Simulation summary

When the gas-phase reaction Rh(EtCp)(chd) + H2 → RhH(chd) + EtCpH (chd: 1,3-cyclohexadiene) is calculated with PBE0-D3(BJ) (remark: not checked against measurements; the saddle lies below the separated products; oxidative addition wasn't searched), the enthalpy of activation at 298 K (one step, relative to separated reactants) is 172.0 kJ mol⁻¹ and the single-step activation entropy from isolated reactants at T = 298 K, p = 1 bar is -113 J/(mol K).